| formula | symmetry | system | measured | method | remark | result |
|---|---|---|---|---|---|---|
| ordered Ge₀.₅Si₀.₅O₂ | Cmmm, #65 | in the SnSiO₄ lattice | - | DFT-PBEsol | doubtful | mean high-frequency relative permittivity 4.658; long-wavelength refractive index n_∞ averaged over polarisation directions 2.158 |
| InGaPAs | R3m | -0.5% biaxial strain in the (0001) plane | - | PET-OMat-S (machine-learned potential) | without LO-TO splitting | highest Γ-point phonon frequency 328 1/cm |
| cubic double perovskite Sr₂AlSbO₆ | - | +2.25% uniaxial deformation along [110], cell otherwise fixed | - | DFT-PBE | - | ε_s 23.9 |
| manganese selenide | P6₃/mmc, #194 | in the MnTe lattice | - | DFT-PBE | - | electronic density of states at the Fermi level N(E_F) 0.766 states/eV per atom; Fermi velocity averaged over the Fermi surface 3.089 10⁵ m/s; spin polarization near the Fermi level 28.91 %; maximum site-projected spin moment 4.209 μB |
| TiSiC2 | P3m1 | at 3 GPa | - | DFT-PBEsol | - | average electron effective mass 0.90 m_e |
| magnesium oxide | - | - | band gap = 7.5 eV (rocksalt, approximate value) | DFT-PBE | - | calculated minimum direct band gap 4.784 eV |
| MgZnGe₄O₁₀ | Amm2, #38 | - | - | DFT-PBE | - | G_Hill 66.83 GPa; VRH Young's modulus 176.4 GPa; Poisson's ratio (Hill) 0.320; speed of sound (longitudinal, polycrystalline) 7.064 km s⁻¹; polycrystalline shear wave velocity 3.638 km s⁻¹ |
| Gd₈CoGa₃ | P6₃mc, #186 | - | - | PBE+U | - | volume 26.4 Å^3/atom |
| Al₃Ga₃N₄As₂ | Amm2, #38 | under 10 GPa pressure | - | PET-OMAD-S (machine-learned potential) | - | volume 13.4 Å^3/atom |
| Na₂BaNBr | P4/mmm, #123 | - | - | DFT-r2SCAN | - | ΔE_f -0.82 eV atom⁻¹ |
| Rb₂Ni₂Ta₄O₁₃ | C2/m, #12 | - | - | PBE+U | - | unit cell dimension a 16.25 Å; lattice parameter b 3.956 Å; c-axis lattice parameter 9.548 Å; conventional unit cell angle β 100.2 ° |
| NiPb3P4 | I-42m | - | - | MACE-MPA-0 (machine-learned potential) | - | K_0 51 GPa |
| GeBiSbTe₄ | - | two-dimensional crystal, uniaxially strained in-plane by +1%, normal to a shortest lattice vector | - | DFT-HSE06 | doubtful | ionisation energy 5.50 eV |
| magnesium hafnate | Cmce, #64 | - | - | DFT-PBEsol | - | reciprocal of the direction-averaged inverse hole effective mass 1.422 m_e |
| lanthanum titanium trioxide | I4/mcm, #140 | - | - | SevenNet-0 (machine-learned potential) | - | ΔE_f -3.26 eV atom⁻¹ |
| ordered In₀.₇₅Al₀.₂₅N | P3m1, #156 | - | - | DFT-PBEsol | - | K_0 147 GPa |